{"formula": "MoW3S12 (molybdenum tungsten sulfide)", "sg": "No. 75", "xc": "r2SCAN+D3(BJ)", "density [g cm⁻³]": 4.498, "average nearest-neighbor distance ⟨dNN⟩ [Å]": 2.176, "unit cell dimension a [Å]": 5.792, "lattice parameter c [Å]": 11.36, "mean nearest-neighbour (NN) distance of tungsten for a coordination number of 5 [Å]": 2.287, "mean nearest-neighbour (NN) distance of molybdenum for a coordination number of 5 [Å]": 2.294}